Computed values

r²SCAN+rVV10 run on Pb3SnTe4 (P4/mmm), interstitial O atom (O_i) finished: O–host binding energy for a single guest atom = 0.89 eV, ΔV_rel(O_i) = 17.7 Å3, Δμ_tot of the cell upon incorporation of a single O atom = 0.00 μ_B
r2SCAN run on L21 ScCu2Ga finished: rigidity modulus = 46 GPa, Young's modulus E = 123 GPa
r2SCAN run on Hf4BN2 (Cmcm), (001) surface plane finished: surface energy per unit area = 2.3 J/m^2
r2SCAN run on Fe3CoGa (R-3m) finished: formation energy = -0.1 eV/atom
r²SCAN+rVV10 run on PbMg8Zn3Te12 (P1) finished: theoretical density = 4.47 g/cm³, ΔE vs. competing phases = 51 meV/atom, cohesive energy of the solid = 3.01 eV/atom
r2SCAN run on Ba2SiTe4 (P21/m) finished: rigidity modulus = 11 GPa, Young's modulus E = 28 GPa
HSE06 run on CuNbO3 (C2/m) finished: formation energy = -2.1 eV/atom
r2SCAN run on ordered Ta0.375Nb0.625 (P4/mmm) (remark: 53% if the elements aren't told apart) finished: relative area of the most exposed facet family in the Wulff construction = 34 %
HSE06 run on rhombohedral K2Sn2O3 (R-3m) finished: formation energy = -1.4 eV/atom
r²SCAN+U run on ordered Ba0.5Sr3.5MnTi3O12 (Amm2) finished: formation energy = -3.2 eV/atom
r2SCAN run on rock-salt VC (Fm-3m) finished: theoretical density = 5.87 g/cm³, ΔE vs. competing phases = 72 meV/atom, cohesive energy of the solid = 6.68 eV/atom, density of states at the Fermi level = 0.54 per eV per atom; vs measured: density = 5.81 g/cm³ (NaCl type, theoretical (from lattice)), cohesive energy = 6.9 eV per atom (cubic, atomization energy from thermochemical data at 298 K)
r²SCAN+U run on Ge2V2O7 (C2/c), neutral vacancy on the vanadium sublattice (v_V), V-rich growth conditions finished: defect formation energy = 5.1 eV
PBEsol run on rock-salt LaS (Fm-3m), (100) surface finished: surface energy per unit area = 0.7 J/m^2
r²SCANh run on HgZn8Fe3(PO4)8 (P-1) finished: formation energy = -2.1 eV/atom
the study of a defect (r²SCAN, against HSE06's band edges) run on chalcopyrite ZnGeSb2 (I-42d), interstitial H atom (H_i) finished: defect formation energy for a midgap Fermi level, minimized over the allowed atomic chemical potentials = 1.83 eV
r2SCAN run on CoPt3Si8 (Pm-3m), (111) surface plane, treated as non-magnetic finished: surface energy per unit area = 0.9 J/m^2
r2SCAN run on Zn2PN3 (Cmc21) finished: theoretical density = 5.40 g/cm³, ΔE vs. competing phases = -202 meV/atom, cohesive energy of the solid = 4.00 eV/atom
r2SCAN run on ZrFeIr (Imma) finished: elongation of the equilibrium crystal shape = 1.02, flatness of the Wulff construction = 1.03, relative area of the most exposed facet family in the Wulff construction = 28.7 %, mean specific surface energy of the Wulff polyhedron = 2.41 J/m^2, formation energy at a particle size of 5 nm = -0.332 eV/atom, sphericity of the equilibrium crystal shape = 0.97
r2SCAN run on FeCo3 (Pm-3m), dilute limit of Cu doping finished: ΔH_sol(Cu) = 0.32 eV, Cu solution enthalpy at saturation = 0.32 eV, volume change per Cu solute atom = 0.5 Å3, heat of solution at saturation minus that from the element = 0.00 eV
r²SCAN with the RPA's correction run on Fe13Si3 (Pm-3m) finished: mean energy of a vacancy set including the random-phase approximation correction = 1.32 eV
r²SCAN+rVV10 run on KCaPt6B2 (P6/mmm), (11-23) surface plane finished: surface energy per unit area = 1.6 J/m^2
HSE06 run on strontium orthogermanate (P21/c) finished: theoretical band gap Eg = 5.5 eV
r2SCAN run on AgBiOTe (P4/nmm), (102) surface plane finished: surface energy per unit area = 0.4 J/m^2
rev-vdW-DF2 run on Bi2Al2Te5 (P-3m1) finished: theoretical band gap Eg = 0.0 eV